Simulation summary

With PBEsol, we obtain for PbSnSi2O8 (Cmm2, No. 35) a volume of 10.3 Å³/atom. Calculations on Co2C (Pnnm, No. 58) ((001) biaxial strain, ε = -2.25%) with PBEsol (remark: without LO-TO splitting) yield a highest Γ-point phonon frequency of 757 cm-1. With HSE06+D3, we obtain for ZrHf2S3Se3 (P3m1, No. 156) (at a pressure of 0.5 GPa) (remark: without LO-TO splitting) a highest Γ-point phonon frequency of 339 cm-1. With PBEsol, we obtain for AuAg3TeSe (R3, No. 146) (under biaxial strain of +1.6% in the (0001) plane, other dimensions fixed) (remark: without LO-TO splitting) a highest Γ-point phonon frequency of 196 cm-1. With EV93, we obtain for GaIn4PAs4 (R3m, No. 160) ((0001) biaxial strain, ε = +4.5%) a calculated VBM–CBM gap of 0.18 eV. Calculations on ZnWNb6 (I4/mmm, No. 139) with r2SCAN yield a DOS within ~0.2 eV of EF of 1.048 states/eV per atom. With PBEsol+D3, we obtain for SnAu2BaS4 (I222, No. 23) a calculated minimum vertical band gap of 1.159 eV. With HSE06, we obtain for Ba2LaRuO6 (R-3) (+2% uniaxial strain along [0001]) (remark: not the ground state; without LO-TO splitting) a highest Γ-point phonon frequency of 759 cm-1.